[DFT-r2SCAN] TaW2Mo in Immm, (011) surface, ending in half a plane of Mo over W: outward relaxation of surface Mo atoms relative to the slab center = -0.19 Å
[DFT-r2SCAN] Ca₃Zr₂O₇ in Cmcm, No. 63, (311) face, terminated by a half-occupied layer of O, with 2 Ca, a half-occupied layer of O and O beneath: occupied surface-state energy relative to the VBM = 0.18 eV, scalar surface stress ½ Tr f (positive if tensile) = 0.6 N/m